DFT results

gaseous GaF(C2H5)2 by RPBE//r²SCAN+rVV10 (remark: only r2SCAN+rVV10 has a lab check's verdict) → dimerization energy per dimer, negative if bound -0.96 eV
gaseous InF2(C2H5) by rev-vdW-DF2//r²SCAN+rVV10 (remark: only r2SCAN+rVV10 has a lab check's verdict) → dimerization energy per dimer, negative if bound -1.91 eV